Calculated properties

Al1 Ga3 O8 Ti1 [Cm, no. 8]; PBEsol; longitudinal acoustic velocity (polycrystalline average): 7.480 km/s; v_t (polycrystal): 4.062 km/s; Debye temperature derived from elastic moduli: 608.5 K
Ga1 Zn1 Zr1 [F-43m, no. 216]; PET-OMat-S (machine-learned potential); longitudinal acoustic velocity (polycrystalline average): 4.869 km/s; v_t (polycrystal): 2.485 km/s; Debye temperature derived from elastic moduli: 310.1 K
Ba9 Se1 Te2 [C2/m, no. 12]; r2SCAN; longitudinal acoustic velocity (polycrystalline average): 2.239 km/s; v_t (polycrystal): 1.098 km/s; Debye temperature derived from elastic moduli: 95.07 K
ordered RbIBr1.5Cl0.5 [R3m, no. 160]; SG4; longitudinal acoustic velocity (polycrystalline average): 1.754 km/s; v_t (polycrystal): 0.909 km/s; Debye temperature derived from elastic moduli: 91.05 K